At the r2SCAN+rVV10 level, wurtzite Al0.67Sc0.33N alloyed with B at 8.33% of the cation sites (biaxially strained (-1%) (0001) film, single Al28Sc16B4N48 SQS, coherent polarization reversal through the layered hexagonal phase) shows a V/N_cation at the transition state of 20.39 Å^3, a lattice parameter ratio c/a of the transition-state structure of 1.420 and a theoretical Eg (at the transition state) of 1.8 eV.

At the BEEF-vdW on rev-vdW-DF2 geometries level, an ordered monolayer of the phosphonic acid C11H25O4P (R-PO(OH)2 → RPO3H* + H*, R = 11-hydroxyundecyl, H* on a surface anion) on clean anatase TiO2(101) surface (molecules packed at 5.17 per nm², 2 to a cell) (remark: not checked against measurements; protons moved, so the layer isn't quite the equation's product) shows a grafting energy per molecule from the vapour onto the ungrafted surface (favourable when negative) of -2.02 eV.